Computed values

formula & system & theory & remark & result \\
\hline
c-boron nitride & copper dopant on a boron site, charge -2 & PBEsol & from a small supercell, whose images affect the defect strongly & d_Cu–N (4 nearest N) 1.82 Å; Cu–N stretching force constant for the 4 nearest N neighbors 16.9 eV/Å² \\
gallium mononitride & copper dopant on a gallium site, charge -1, 1 unpaired electron & PBEsol & - & shortest Cu–N interatomic distance 1.98 Å; separation of copper from its 2nd nearest neighbouring nitrogen atom 2.01 Å; interatomic distance r(Cu–N) to the 3rd through 4th closest N atoms 2.02 Å \\